Formula  Space group  Functional  Result
LaIrIn2  #63  DFT-r2SCAN  shear modulus 27.2 GPa; Young's modulus 74.0 GPa; Poisson ratio 0.36; density 9.96 g/cm³; hydrostatic bulk modulus 88.9 GPa; universal anisotropy index 3.3
Ba2CaPuO6  #12  DFT-r2SCAN  nearest neighbours (Pu–O) 2.06 Å; nearest neighbours (Ca–O) 2.31 Å; nearest neighbours (Ba–O) 2.70 Å